ωB97M(2)//PBE0-D3(BJ) predicts that the gas-phase reaction Rh(thd)3 + H2 → RhH(thd)2 + Hthd (thd: 2,2,6,6-tetramethyl-3,5-heptanedionato) (remark: not checked against measurements) has a reaction enthalpy ΔHr at T = 298 K of 93.6 kJ mol⁻¹.

ωB97M-V//PBE0-D3(BJ) predicts that the gas-phase reaction CH3CH2CH2N(CH3)CH3 → CH3N(CH2)CH3 + C2H5 (remark: not checked against measurements) has a reaction enthalpy ΔrH at T = 298 K of 331.0 kJ mol⁻¹.

r2SCAN-D4//ωB97X-D3(BJ) gives the gas-phase ligand exchange TiI4 + Al(CH3)2Cl → TiClI3 + Al(CH3)2I (remark: not checked against measurements) an enthalpy change of the reaction at 298 K of 3.0 kJ mol⁻¹.

CCSD(T)//PBE0-D3(BJ) predicts that the gas-phase reaction Si(OiPr)4 + HF → SiF(OiPr)3 + iPrOH (remark: not checked against measurements) has a reaction enthalpy ΔHr at T = 298 K of -28.7 kJ mol⁻¹.